First-principles data

formula & space group & functional & result \\
\hline
Pnma LaInO3(100) on P63/mmc SrCuAs(10-12) & - & r²SCAN+rVV10 & work of separation 1.40 J/m²; shortest distance across 2.12 Å; interface dipole -0.211 eV \\
CaTe(100) (Fm-3m)/CuInO2(01-12) (R-3m) interface & - & r²SCAN+rVV10 & work of separation 0.718 J/m²; shortest distance across 2.48 Å; interface dipole -0.336 eV \\
film of KBr(100) (Fm-3m) on Rb2CaH4(001) (I4/mmm), fit 2 & - & r²SCAN+rVV10 with HSE06 band edges & valence offset (film less substrate) -1.45 eV; conduction offset (film less substrate) -0.361 eV \\
Bi2 Na2 O12 Ti3 Zr1 & No. 75 & r²SCAN & volume 11.9 Å³ per atom \\